- rhombohedral Cs2HF [R-3m, rhombohedral], +1.2% strain applied along the [0001] axis: DFT (PBE) (remark: without LO-TO splitting) highest zone-center phonon 590 cm-1
- Sb2S3 [R-3m], -1.2% biaxial strain in the (0001) plane: PET-OMat-S+D3(BJ) (machine-learned potential) (remark: without LO-TO splitting) highest zone-center phonon 294 cm-1
- cubic perovskite CaMoO3 [Pm-3m], at 12 GPa: PET-OMAD-S (machine-learned potential) (remark: without LO-TO splitting) highest zone-center phonon 780 cm-1
- tetragonal ordered GaP0.5Sb0.5 [P-4m2, tetragonal], keeping the In2PSb lattice: DFT (PBE) (remark: without LO-TO splitting) highest zone-center phonon 231 cm-1